According to mBJ, AlBNP [No. 12] (at 15 GPa) has a computed band gap E<sub>g</sub> of 1.97 eV.